Calculated properties

detailed balance with unit sticking on optB88-vdW//rev-vdW-DF2 gives AlCl₃ adsorbed on the Al/Ni-terminated NiAl(110) surface (remark: the same calculation in rev-vdW-DF2 missed its lab check on binding energies) a common logarithm of the desorption rate coefficient k_des in s⁻¹ at 200 °C of -1.4, a common logarithm of the desorption rate coefficient k_des in s⁻¹ at 300 °C of 1.6 and a common logarithm of the desorption rate coefficient k_des in s⁻¹ at 400 °C of 3.7.
detailed balance with unit sticking on optB88-vdW//rev-vdW-DF2 predicts that adsorbed AlH₃ on Cu(111) (remark: the same calculation in rev-vdW-DF2 missed its lab check on binding energies; some starts fell apart, so it may be short-lived) has a common logarithm of the desorption rate coefficient k_des in s⁻¹ at 200 °C of -1.0, a common logarithm of the desorption rate coefficient k_des in s⁻¹ at 300 °C of 1.9 and a common logarithm of the desorption rate coefficient k_des in s⁻¹ at 400 °C of 4.0.
detailed balance with unit sticking on rev-vdW-DF2 gives Al(CH₃CH(CH₂)CH₃)2F(ads) on Al₃Ta(110) (Al termination) (remark: this method missed its lab check on binding energies) a common logarithm of the desorption rate coefficient k_des in s⁻¹ at 200 °C of -0.7, a common logarithm of the desorption rate coefficient k_des in s⁻¹ at 300 °C of 2.7 and a common logarithm of the desorption rate coefficient k_des in s⁻¹ at 400 °C of 5.1.
detailed balance with unit sticking on optB88-vdW//rev-vdW-DF2 gives adsorbed (CH₃)₂NNH₂ on Ru(0001) (remark: the same calculation in rev-vdW-DF2 missed its lab check on binding energies) a common logarithm of the desorption rate coefficient k_des in s⁻¹ at 200 °C of -0.5, a common logarithm of the desorption rate coefficient k_des in s⁻¹ at 300 °C of 2.6 and a common logarithm of the desorption rate coefficient k_des in s⁻¹ at 400 °C of 4.8.
detailed balance with unit sticking on optB88-vdW//rev-vdW-DF2 predicts that adsorbed CH₃NH₂ on Mo(110) (remark: the same calculation in rev-vdW-DF2 missed its lab check on binding energies) has a common logarithm of the desorption rate coefficient k_des in s⁻¹ at 200 °C of 3.3, a common logarithm of the desorption rate coefficient k_des in s⁻¹ at 300 °C of 5.5 and a common logarithm of the desorption rate coefficient k_des in s⁻¹ at 400 °C of 7.1.
detailed balance with unit sticking on optB88-vdW//rev-vdW-DF2 predicts that SiF3CH3 adsorbed on Si-terminated tetragonal MoSi2(112) (remark: the same calculation in rev-vdW-DF2 missed its lab check on binding energies) has a common logarithm of the desorption rate coefficient k_des in s⁻¹ at 200 °C of 12.0, a common logarithm of the desorption rate coefficient k_des in s⁻¹ at 300 °C of 12.5 and a common logarithm of the desorption rate coefficient k_des in s⁻¹ at 400 °C of 12.8.
detailed balance with unit sticking on r²SCAN+rVV10//rev-vdW-DF2 gives Hacac adsorbed on Al/Co-terminated CoAl(110) (Hacac: acetylacetone (enol)) (remark: the same calculation in rev-vdW-DF2 missed its lab check on binding energies; the slab's lower magnetic state isn't used) a common logarithm of the desorption rate coefficient k_des in s⁻¹ at 200 °C of 0.1, a common logarithm of the desorption rate coefficient k_des in s⁻¹ at 300 °C of 3.5 and a common logarithm of the desorption rate coefficient k_des in s⁻¹ at 400 °C of 5.9.
detailed balance with unit sticking on rev-vdW-DF2 predicts that SiCl2F2 adsorbed on Si-terminated Mo3Si(110) (remark: this method missed its lab check on binding energies) has a common logarithm of the desorption rate coefficient k_des in s⁻¹ at 200 °C of 13.0, a common logarithm of the desorption rate coefficient k_des in s⁻¹ at 300 °C of 13.4 and a common logarithm of the desorption rate coefficient k_des in s⁻¹ at 400 °C of 13.7.
detailed balance with unit sticking on r²SCAN+rVV10//rev-vdW-DF2 gives iPr-dad adsorbed on Si-terminated CoSi2(111) (iPr-dad: 1,4-diisopropyl-1,4-diazabutadiene) (remark: the same calculation in rev-vdW-DF2 missed its lab check on binding energies) a common logarithm of the desorption rate coefficient k_des in s⁻¹ at 200 °C of -11.1, a common logarithm of the desorption rate coefficient k_des in s⁻¹ at 300 °C of -5.6 and a common logarithm of the desorption rate coefficient k_des in s⁻¹ at 400 °C of -1.8.
detailed balance with unit sticking on rev-vdW-DF2 predicts that Al(N(CH3)2)2(Me-amd) adsorbed on Al-terminated RuAl(100) (Me-amd: N,N'-dimethylacetamidinate) (remark: this method missed its lab check on binding energies) has a common logarithm of the desorption rate coefficient k_des in s⁻¹ at 200 °C of -5.7, a common logarithm of the desorption rate coefficient k_des in s⁻¹ at 300 °C of -0.6 and a common logarithm of the desorption rate coefficient k_des in s⁻¹ at 400 °C of 3.0.
detailed balance with unit sticking on optB88-vdW//rev-vdW-DF2 gives Si-terminated IrSi(011) slab (axes b < a < c) carrying adsorbed SiClI₃ (remark: the same calculation in rev-vdW-DF2 missed its lab check on binding energies; some starts fell apart, so it may be short-lived) a common logarithm of the desorption rate coefficient k_des in s⁻¹ at 200 °C of 7.4, a common logarithm of the desorption rate coefficient k_des in s⁻¹ at 300 °C of 9.0 and a common logarithm of the desorption rate coefficient k_des in s⁻¹ at 400 °C of 10.1.
detailed balance with unit sticking on rev-vdW-DF2 gives SiCl₂ adsorbed on the Si-terminated TaSi₂(10-12) surface (remark: this method missed its lab check on binding energies) a common logarithm of the desorption rate coefficient k_des in s⁻¹ at 200 °C of -3.7, a common logarithm of the desorption rate coefficient k_des in s⁻¹ at 300 °C of -0.2 and a common logarithm of the desorption rate coefficient k_des in s⁻¹ at 400 °C of 2.2.
detailed balance with unit sticking on rev-vdW-DF2 predicts that SiCl2F2 adsorbed on Ni-terminated δ-Ni2Si(100) (axes b < a < c) (remark: this method missed its lab check on binding energies) has a common logarithm of the desorption rate coefficient k_des in s⁻¹ at 200 °C of 9.3, a common logarithm of the desorption rate coefficient k_des in s⁻¹ at 300 °C of 10.5 and a common logarithm of the desorption rate coefficient k_des in s⁻¹ at 400 °C of 11.3.
detailed balance with unit sticking on RPBE//rev-vdW-DF2 gives SiF₂ adsorbed on the Si-terminated C54 TiSi₂(111) surface (remark: the same calculation in rev-vdW-DF2 missed its lab check on binding energies) a common logarithm of the desorption rate coefficient k_des in s⁻¹ at 200 °C of 4.5, a common logarithm of the desorption rate coefficient k_des in s⁻¹ at 300 °C of 6.5 and a common logarithm of the desorption rate coefficient k_des in s⁻¹ at 400 °C of 7.9.
detailed balance with unit sticking on RPBE//rev-vdW-DF2 predicts that Si-terminated PtSi(011) slab (axes b < a < c) carrying adsorbed HCHO (remark: the same calculation in rev-vdW-DF2 missed its lab check on binding energies) has a common logarithm of the desorption rate coefficient k_des in s⁻¹ at 200 °C of 2.2, a common logarithm of the desorption rate coefficient k_des in s⁻¹ at 300 °C of 4.8 and a common logarithm of the desorption rate coefficient k_des in s⁻¹ at 400 °C of 6.6.
detailed balance with unit sticking on RPBE//rev-vdW-DF2 predicts that AlH₂I adsorbed on the Al/Rh-terminated RhAl(110) surface (remark: the same calculation in rev-vdW-DF2 missed its lab check on binding energies; a bond is so stretched that an adsorbate may be little more than its pieces; some starts fell apart, so it may be short-lived) has a common logarithm of the desorption rate coefficient k_des in s⁻¹ at 200 °C of -10.9, a common logarithm of the desorption rate coefficient k_des in s⁻¹ at 300 °C of -6.2 and a common logarithm of the desorption rate coefficient k_des in s⁻¹ at 400 °C of -3.0.
detailed balance with unit sticking on optB88-vdW//rev-vdW-DF2 predicts that atomic I adsorbed on Rh(111) (remark: the same calculation in rev-vdW-DF2 missed its lab check on binding energies) has a common logarithm of the desorption rate coefficient k_des in s⁻¹ at 200 °C of -20.6, a common logarithm of the desorption rate coefficient k_des in s⁻¹ at 300 °C of -14.6 and a common logarithm of the desorption rate coefficient k_des in s⁻¹ at 400 °C of -10.3.
detailed balance with unit sticking on optB88-vdW//rev-vdW-DF2 predicts that CH3CH2CH2CH3 adsorbed on Ni/Si-terminated NiSi(111) (remark: the same calculation in rev-vdW-DF2 missed its lab check on binding energies) has a common logarithm of the desorption rate coefficient k_des in s⁻¹ at 200 °C of 10.3, a common logarithm of the desorption rate coefficient k_des in s⁻¹ at 300 °C of 11.1 and a common logarithm of the desorption rate coefficient k_des in s⁻¹ at 400 °C of 11.7.
detailed balance with unit sticking on RPBE//rev-vdW-DF2 predicts that RhCl(CO)₂ adsorbate on Si-terminated RhSi(011) with the MnP structure (lattice axes b < a < c) (remark: the same calculation in rev-vdW-DF2 missed its lab check on binding energies) has a common logarithm of the desorption rate coefficient k_des in s⁻¹ at 200 °C of -2.3, a common logarithm of the desorption rate coefficient k_des in s⁻¹ at 300 °C of 1.3 and a common logarithm of the desorption rate coefficient k_des in s⁻¹ at 400 °C of 3.7.
detailed balance with unit sticking on r²SCAN+rVV10//rev-vdW-DF2 predicts that CH2CCH2 adsorbed on Ir(211) (remark: the same calculation in rev-vdW-DF2 missed its lab check on binding energies) has a common logarithm of the desorption rate coefficient k_des in s⁻¹ at 200 °C of -16.8, a common logarithm of the desorption rate coefficient k_des in s⁻¹ at 300 °C of -10.8 and a common logarithm of the desorption rate coefficient k_des in s⁻¹ at 400 °C of -6.5.
detailed balance with unit sticking on optB88-vdW//rev-vdW-DF2 gives adsorbed SiCl(CH₃)₃ on W(110) (remark: the same calculation in rev-vdW-DF2 missed its lab check on binding energies) a common logarithm of the desorption rate coefficient k_des in s⁻¹ at 200 °C of 8.5, a common logarithm of the desorption rate coefficient k_des in s⁻¹ at 300 °C of 9.8 and a common logarithm of the desorption rate coefficient k_des in s⁻¹ at 400 °C of 10.6.